Simulation summary

- GaSb/In$_{0.1875}$Al$_{0.75}$Ga$_{0.0625}$As$_{0.8125}$Sb$_{0.1875}$ heterojunction on a (001) AlAs$_{0.55}$Sb$_{0.45}$ substrate: HSE06 + SOC electron barrier from the first layer into the second -0.0347 eV, hole barrier from the first layer into the second 1.04 eV, calculated first layer's gap 0.650 eV, calculated second layer's gap 1.66 eV